{"formula": "vacant As site near the interface of Al2O3 with As-terminated In0.5Ga0.5As(001)", "case": "interface 1 (Al2O3 on the upper As-terminated (001) face of In0.5Ga0.5As), 6.8 Å into In0.5Ga0.5As, bonded to 2 Ga + 2 In", "xc": "HSE06 hybrid DFT", "remark": "one site in one model", "net spin moment, q = +3 [μB]": 0.00, "shortest In-In distance across the vacancy in charge state +3 [Å]": 5.00}
{"formula": "dangling bond on a Si atom back-bonded to three Si atoms, with O added, near the interface between Al2O3 and Si(001)", "case": "0.9 Å deep in Si, interface 1, top Al2O3/Si(001) interface", "xc": "HSE06 hybrid DFT", "remark": "one site in one model; the passivant also bonds to other atoms", "net spin moment, q = -1 [μB]": 0.00, "d(O–Si), shortest bond of the O atom, q = -1 [Å]": 1.591, "net atomic charge on the O atom from IAO population analysis, charge state -1 [e]": -0.90}
{"formula": "interstitial H near the Al2SiO5/GaN(0001) interface", "case": "GaN side of interface 1 ((0001) Ga face, adjoining Al2SiO5), distance 1.8 Å, bonded neighbors 1 N for charge +1 and 1 Ga for charge -1", "xc": "HSE06 hybrid DFT", "remark": "one site in one model; its depth differs with its charge", "net spin moment, q = -1 [μB]": 0.00, "d(H–Ga), shortest bond of the H atom, q = -1 [Å]": 1.775, "net atomic charge on the H atom from IAO population analysis, charge state -1 [e]": -0.24}
{"formula": "V_O–N complex near the o-HfO2(100)/a-SiO2 interface", "case": "d = 0.7 Å from interface 1, in the o-HfO2 region", "xc": "HSE06 hybrid DFT", "remark": "one site in one model; the defect moves or rebonds away from this site; its depth differs with its charge", "net spin moment, q = +5 [μB]": 0.00, "d(N–O), shortest bond of the N atom, q = +5 [Å]": 1.229, "net atomic charge on the N atom from IAO population analysis, charge state +5 [e]": 0.36}